Calculated properties

## CaZrTeO$_{6}$ (No. 163)
DFT-r2SCAN results
polaron-renormalized electron effective mass: 2.2 m₀

## HfSn(BO$_{3}$)$_{2}$ (No. 148)
DFT-r2SCAN results
polaron-renormalized electron effective mass: 3.8 m₀

## La$_{2}$Te$_{4}$O$_{11}$ (No. 15)
DFT-r2SCAN results
polaron-renormalized electron effective mass: 7.6 m₀
m* (hole polaron): 7.2 m₀

## BaTb$_{2}$ZnO$_{5}$ (No. 62)
DFT-r2SCAN results
polaron-renormalized electron effective mass: 1.8 m₀
m* (hole polaron): 2.7 m₀

## Ba$_{3}$CdTa$_{2}$O$_{9}$ (No. 164)
DFT-r2SCAN results
polaron-renormalized electron effective mass: 2.9 m₀

## ZnTiSiO5 (Cc)
DFT-r2SCAN results
polaron-renormalized electron effective mass: 7.1 m₀

## SrAl$_{2}$S$_{4}$ (No. 66)
DFT-r2SCAN results
polaron-renormalized electron effective mass: 1.2 m₀

## NbP2S8 (P-4n2)
DFT-r2SCAN results
polaron-renormalized electron effective mass: 3.5 m₀
m* (hole polaron): 6.5 m₀

## Ruddlesden-Popper Sr$_{2}$TiO$_{4}$
DFT-r2SCAN results
polaron-renormalized electron effective mass: 1.7 m₀

## In$_{4}$S$_{3}$ (No. 58)
r2SCAN+rVV10 and r2SCAN results
polaron-renormalized electron effective mass: 0.22 m₀

## Sr$_{2}$Ta$_{2}$O$_{7}$ (No. 227)
DFT-r2SCAN results
polaron-renormalized electron effective mass: 1.6 m₀

## Hf3O3N2 (Cm)
DFT-r2SCAN results
polaron-renormalized electron effective mass: 2.4 m₀